First-principles data

- GaF3(01-12) with one added GaF3 unit, reaction GaBr* + F* + SiBr4(g) → GaBr2* + SiFBr3(g) at the added Ga atom (originally bonded to 6 F), periodic surface cell, 2.01 nm² in area: RPBE//r2SCAN+rVV10 (remark: not checked against measurements; a state may be metastable) ΔE of ligand uptake -0.66 eV